Simulation summary

crystal; space group; method; result
tetragonal Li2MoGa4; I4/mmm, tetragonal; DFT (r2SCAN); "mass density 5.86 g/cm3; atomization energy per atom 3.11 eV atom⁻¹; density of states at the Fermi energy 0.272 per eV per atom"
monoclinic dysprosium oxysulfate (Dy2O2(SO4)); C2/c, monoclinic; Boltzmann equation in r2SCAN; "r2SCAN coherence fraction κ_C/(κ_P + κ_C) at room temperature 8 %; κ_l,avg (300 K, phonon BTE, r2SCAN) 4.15 W/(m K); ratio of largest to smallest principal lattice thermal conductivity at room temperature from the phonon Boltzmann equation at the r²SCAN level 2.21; minimum over directions of the lattice thermal conductivity κ_l at room temperature from r2SCAN Boltzmann transport 2.41 W/(m K); mean relative phonon linewidth at room temperature (r2SCAN) 1.7 %"
La4Pt3; I-43d; a learned potential, quasi-harmonic to first order, on a structure that the potential relaxed and DFT didn't; α_c (300 K, MLIP) 11.1 ×10⁻⁶ K⁻¹
monoclinic Lu2(CN2)Br4; C2/m, monoclinic; r2SCAN, of the electrons alone; "refractive index anisotropy (Δn) 0.264; refractive index (RI) 1.843"